Calculated properties

DFT (PBEsol) run on aminated monoclinic HfO₂(001) with 3.8 bridging NH₂ and 3.8 bridging OH per nm², band of the O-H stretch of hydrogen-bonded OH bonded to two Hf and Mo (one mode per cell) at the reacting site after the step N-H* + MoO2Cl2 → N-MoO2Cl* + HCl, simulation cell of 1.1 nm² (remark: the product may have lower forms) finished: mean bond distance of the stretching bonds = 0.986 Å
r2SCAN+rVV10 run on a parallel bilayer of H-WTe2 on PtS2 with its upper layer shifted 7/12 of the cell's long diagonal from AbC CaC stacking, sites lettered from the bottom, anions in capitals, strained to a common lattice, AbC AbA is at 1/3 (remark: not checked against measurements) finished: energy relative to AbC AbA stacking = -4.34 meV per unit cell, distance from the top atomic plane of the lower layer to the bottom atomic plane of the upper layer = 3.323 Å, potential step (top vacuum minus bottom vacuum) = 288.0 mV
RPBE//r2SCAN+rVV10 run on α-cristobalite SiO₂(101) at a hydroxyl coverage of 4.9 nm⁻² (one OH per silanol Si), reaction O-SiH3* + HCOOH → O-SiH2(O2CH)* + H2 (co-reactant's ligand exchange; following O-H* + SiH3(NiPr2) → O-SiH3* + HNiPr2; the grafted Si is bonded to one O of the surface), simulation cell of area 1.63 nm² (remark: not checked against measurements) finished: E_ads before reaction (negative = bound) = -0.32 eV, net energy change from isolated reactants to isolated products = -0.50 eV, E(separated products) − E(separated reactants) at the best site found = -0.76 eV, reaction energy from isolated reactants to adsorbed products (before desorption) = -0.48 eV, ΔE_des (gaseous product) = -0.02 eV
HSE06 hybrid DFT run on diamond cubic Si (No. 227), Zn–Cr complex (Zn_Si–Crᵢ), charge +1, spin 3/2, about C3v symmetry, nucleus: Zn with 4 Si at 2.28 to 2.55 Å and 1 Cr at 2.45 Å, part of the defect, 2.45 Å from the atom with the most spin (remark: may be spin-contaminated) finished: zinc-67 nuclear quadrupole coupling constant (NQCC) = -50.4 MHz, asymmetry parameter η = 0.00, N↑ − N↓ in the atom's Voronoi cell = -0.141 electrons, net s-electron spin within the atom's projector augmented-wave sphere = -0.002 electrons, p-orbital spin population in the atom's PAW sphere = -0.071 electrons, d-orbital spin population in the atom's PAW sphere = 0.001 electrons
r2SCAN meta-GGA run on zincblende InP, Mg–O complex (MgIn–OP), trigonal C_3v center, charge q = 0 finished: bond length r(Mg–O) at the defect centre (64-site cell, one-point Brillouin-zone sampling) = 2.107 Å, total spin moment m_spin = 0 μ_B
r2SCAN with HSE06 band edges run on ordered Mg₀.₁₂₅Zn₀.₈₇₅Se (No. 216), Co incorporated on the Mg sublattice (CoMg), ordered alloy (remark: less sure for a partly filled d or f shell; the host's gap may be too narrow; this method missed its lab check) finished: charge-state transition level (0/1−) referenced to the VBM = 2.35 eV, charge-state transition level (0/1−) under the CBM = 0.15 eV
LC-ωPBE-D3(BJ)/SMD//B3LYP-D4 run on the aqueous cleavage of the Si-Si bond of SiH2(OH)-SiH3 (a cluster model of silicon) by F⁻ with NH4⁺, 3 further explicit waters, etchant at 1 mol/L, its parts already together, an alternative to the lowest path found, associative path (remark: this method missed its lab check) finished: maximum Gibbs energy rise from the reactants or any minimum to a later transition state at 25 °C = 83.5 kJ mol⁻¹
RPBE//rev-vdW-DF2 run on the reaction Ir(CH2CHCH2)3(g) + 21/2 chd(g) → Ir(s) + 21/2 C6H6(g) + 9 CH4(g), chd: 1,3-cyclohexadiene (remark: this method missed its lab check, putting depositions too far uphill) finished: reaction energy (electronic) = -14.51 eV, Δ_rG at 200 °C, p_i = 1 bar for every gas = -19.77 eV, Δ_rG at 300 °C, p_i = 1 bar for every gas = -20.75 eV, Δ_rG at 400 °C, p_i = 1 bar for every gas = -21.73 eV